Task: estimate the r2SCAN+rVV10 result for ilmenite-type zinc metagermanate in #148.
Answer: calculated VBM–CBM gap 3.2 eV

Task: estimate the hybrid DFT (HSE06) result for RhNaTe₂ in #166.
Answer: calculated VBM–CBM gap 0.7 eV